Calculated properties

| Compound | Space group | Theory | Energy relative to the Pmc21 phase [meV/atom] |
|---|---|---|---|
| ZnMgO2 | P3m1 | RPBE | 1.53 |
| ZnCdSe2 | P-4m2 | PET-OMAD-S+D3(BJ) (machine-learned potential) | 2.29 |